Compound  Symmetry  Method  Length of lattice vector a [Å]  c-axis length [Å]  Crystal density [g/cc]  Average nearest-neighbor distance ⟨dNN⟩ [Å]  Average interlayer spacing [Å]
rhombohedral BiSb2Te4  R-3m, rhombohedral  r2SCAN+D3(BJ)  4.479  39.63  6.967  3.070  13.21